{"formula": "Ag4CdGe2S7", "sg": "Cc, no. 9", "case": "tin on the germanium site (site 2 of 2), 1 out of 4", "xc": "DSH+SOC", "calculated widest gap near the Fermi level [eV]": 2.181, "calculated gap between filled and empty levels [eV]": 2.181}
{"formula": "TiIrCuAl (110)", "sg": "F-43m, no. 216", "case": "6.4 Å thick", "xc": "r2SCAN+D3(BJ)-ATM", "density of states within about 0.2 eV of the Fermi level [states/eV per atom]": 0.711}
{"formula": "Ga2AlP3", "sg": "Cm", "case": "neutral Ga vacancy (site 4 of 4), 36-atom cell", "xc": "DD-r2SCANH", "remark": "doubtful: the moment doesn't fit the electron count, so bands are partly filled on this k-mesh", "calculated widest gap near the Fermi level [eV]": 1.286, "calculated gap between filled and empty levels [eV]": 0.000, "net spin moment of the cell [μB]": 1.5, "largest spin moment on one atom [μB]": 0.308}
{"formula": "Co3Pd3Ni (11-20)", "sg": "R3m, no. 160", "case": "6.5 Å thick", "xc": "EAM (force field)", "surface energy [J/m²]": 1.9}
{"formula": "aluminum orthoniobate (AlNbO4)", "sg": "P2, no. 3", "case": "fluorine on the oxygen site (site 4 of 6), 1 out of 24", "xc": "r2SCAN+D3(BJ)-ATM", "remark": "doubtful: differences from other cells or methods may come from unequal k-meshes, smearings or other settings", "largest spin moment on one atom [μB]": 0.370}
{"formula": "Y6As3TeS2", "sg": "C2/m, no. 12", "case": "neutral arsenic vacancy defect (site 1 of 2), pure-element reservoirs, 36-atom supercell", "xc": "DFT (PBEsol)", "remark": "doubtful: it relaxed to a cell whose proportions differ from the given one's by over 8%", "formation energy [eV]": 3.7}
{"formula": "MgCdZnTe3", "case": "(010)-oriented slab, ~9 Å thick, indexed on the ordered crystal's axes", "xc": "HSE06 hybrid DFT", "calculated band gap [eV]": 2.8}
{"formula": "CrCo7", "sg": "Fm-3m", "xc": "r2SCAN+rVV10", "density of states within about 0.4 eV of the Fermi level [states/eV per atom]": 0.901, "spin polarisation near the Fermi level [%]": -7.66, "largest spin moment on one atom [μB]": 2.236}
{"formula": "CaZnSi", "sg": "P63/mmc, no. 194", "case": "copper on the zinc site, 1 out of 8", "xc": "HISS", "density of states within about 0.4 eV of the Fermi level [states/eV per atom]": 0.129}
{"formula": "Ca3LaAl8", "sg": "R3m, no. 160", "case": "neutral calcium vacancy defect (next to 12 Al, 1 Ca and 3 La), calculated in a cell of 48 atoms", "xc": "r2SCAN meta-GGA", "density of states within about 0.4 eV of the Fermi level [states/eV per atom]": 0.487}
{"formula": "Ag3PTe4", "sg": "Pmn21, no. 31", "xc": "r2SCAN+SOC", "remark": "doubtful: it includes the strain energy of another functional's geometry", "formation energy [eV per atom]": 0.0}
{"formula": "FeCo2Ni (11-20)", "sg": "R3m, no. 160", "case": "4.9 Å thick", "xc": "HSE06 hybrid DFT", "calculated band gap [eV]": 0.0}
{"formula": "HfTa2Nb2", "sg": "R-3m, no. 166", "case": "neutral antisite tantalum on the hafnium sublattice, calculated in a cell of 35 atoms", "xc": "optB88-vdW", "density of states within about 0.4 eV of the Fermi level [states/eV per atom]": 1.373}
{"formula": "Fe3Ni20B6", "sg": "Fm-3m, no. 225", "xc": "WC", "density of states within about 0.4 eV of the Fermi level [states/eV per atom]": 0.769, "spin polarisation near the Fermi level [%]": -24.98, "largest spin moment on one atom [μB]": 3.038}
{"formula": "TiRhPtAu (100)", "sg": "I-4m2, no. 119", "case": "7.9 Å thick", "xc": "DFT (PBEsol)", "work function [eV]": 4.7}
{"formula": "ordered Hf0.75Ti0.25S1.5Se0.5", "sg": "Cm, no. 8", "case": "nanosheet, 1L", "xc": "r2SCAN+D3(BJ)", "cleavage energy [J/m²]": 0.3}
{"formula": "Sc3Zr2N4", "sg": "R-3m, no. 166", "xc": "vdW-DF3-opt2", "density of states within about 0.2 eV of the Fermi level [states/eV per atom]": 0.334}
{"formula": "Zr3Ti3FeSe2", "sg": "P31m", "xc": "AM05", "remark": "doubtful: it includes the strain energy of another functional's geometry", "formation energy [eV per atom]": -0.7}
{"formula": "Chevrel-phase Mo6SnSe8", "case": "gallium on the tin site, 1 out of 4", "xc": "DFT (PBEsol)", "substitution energy [eV]": 0.3}
{"formula": "Sr2Cu4InGe3", "sg": "P-4m2, no. 115", "case": "neutral germanium vacancy defect (4-fold site), calculated in a cell of 30 atoms", "xc": "r2SCAN meta-GGA", "mean outward shift of the defect site's first shell of neighbours [Å]": 0.209, "largest shift of a host atom [Å]": 0.235}
{"formula": "Zr4ZnN3", "sg": "P63/mmc", "case": "neutral Zr vacancy (6-fold site), 48-atom cell, from the pure elements", "xc": "PET-OMAD-S (machine-learned potential)", "formation energy [eV]": 4.3}
{"formula": "juangodoyite Na2CuC2O6", "sg": "P21/c, no. 14", "case": "manganese on the sodium site, 1 out of 8", "xc": "r2SCAN meta-GGA", "remark": "doubtful: it includes the strain energy of another functional's geometry", "substitution energy [eV]": 1.2}
{"formula": "ZrS2Br2", "sg": "P-1, no. 2", "case": "nanosheet, 1L", "xc": "HSE06+D3(BJ)", "ionization potential [eV]": 6.8}
{"formula": "Y2Sc2CSb2 (100)", "sg": "I4/mmm, no. 139", "case": "11.1 Å thick", "xc": "PET-MAD-S 1.6 (machine-learned potential)", "surface energy [J/m²]": 1.1}
{"formula": "Nb2Al", "sg": "I4/mcm, no. 140", "xc": "r2SCAN meta-GGA", "density of states within about 0.4 eV of the Fermi level [states/eV per atom]": 0.661}
{"formula": "BeCd4SSe4", "sg": "R3m, no. 160", "xc": "r2SCAN+D3(BJ)", "remark": "doubtful: it includes the strain energy of another functional's geometry", "formation energy [eV per atom]": -0.7}
{"formula": "BaTeSe", "sg": "Imm2, no. 44", "xc": "r2SCAN meta-GGA", "density of states within about 0.4 eV of the Fermi level [states/eV per atom]": 0.161}
{"formula": "Pd6AuIn8 (10-11)", "sg": "R-3, no. 148", "case": "12.5 Å thick", "xc": "DFT (PBEsol)", "density of states within about 0.2 eV of the Fermi level [states/eV per atom]": 0.469}
{"formula": "Ru4CoAl5 (110)", "sg": "P4/mmm, no. 123", "case": "4.2 Å thick", "xc": "DFT (PBEsol)", "density of states within about 0.2 eV of the Fermi level [states/eV per atom]": 1.373, "spin polarisation near the Fermi level [%]": -21.02, "largest spin moment on one atom [μB]": 1.133}
{"formula": "scheelite-type barium tungsten oxide (001)", "case": "9.4 Å thick", "xc": "HSE06@PBE", "electron affinity [eV]": 1.8}
{"formula": "WC-type tantalum(III) nitride", "case": "yttrium on the tantalum site, 1 out of 18", "xc": "HSE06 hybrid DFT", "density of states within about 0.4 eV of the Fermi level [states/eV per atom]": 0.205}
{"formula": "In2AlP3", "sg": "P21, no. 4", "xc": "SCAN0", "calculated widest gap near the Fermi level [eV]": 3.036, "calculated gap between filled and empty levels [eV]": 3.036}